{"compound": "dissociation step *CHC(O)NC → *CNCO + *CH on the (101̄5) facet of Ru", "method": "harmonic transition-state theory on RPBE//rev-vdW-DF2", "200 °C forward rate constant, log10(k/s⁻¹)": 6.1, "300 °C forward rate constant, log10(k/s⁻¹)": 7.3, "400 °C forward rate constant, log10(k/s⁻¹)": 8.2, "log10 of the reverse rate coefficient in s⁻¹ per surface site at 300 °C, for unit coverages of the reacting species": -0.6}
{"compound": "reaction Mo(N(CH3)2)2* → Mo(CH3NCH2)(N(CH3)2)* + H* on Mo(111)", "method": "harmonic transition-state theory on rev-vdW-DF2", "remark": "this method missed its lab check on barriers", "200 °C forward rate constant, log10(k/s⁻¹)": 9.4, "300 °C forward rate constant, log10(k/s⁻¹)": 10.0, "400 °C forward rate constant, log10(k/s⁻¹)": 10.5, "log10 of the reverse rate coefficient in s⁻¹ per surface site at 300 °C, for unit coverages of the reacting species": 7.0}